crystal  symmetry  case  method  remark  result
V3B4  Immm  under uniaxial strain of -2% in the [100] direction  r²SCAN  without LO-TO splitting  highest Γ-point phonon frequency 918 cm^-1
In2CsFrS4  C2  -  vdW-DF-cx  doubtful: it includes the strain energy of another functional's geometry  formation enthalpy -1.01 eV/atom